DFT results

DFT-r2SCAN run on fluorite-type CoSi2 (space group Fm-3m) (remark: doubtful: it includes the strain energy of another functional's geometry) finished: formation energy from the elements = -0.42 eV/atom [experiment: formation enthalpy = -24.6 kcal/mol (298 K)]
LDA+SOC run on SbB2N3 (space group No. 12) (remark: doubtful: it includes the strain energy of another functional's geometry) finished: formation energy from the elements = -0.56 eV/atom